Simulation summary

Crystal  Space group  Method  Bulk elastic modulus [GPa]
CuSiAsSe  #160  SevenNet-l3i5 (machine-learned potential)  56
I8Br3Cl  #1  r2SCAN+D3(BJ)  9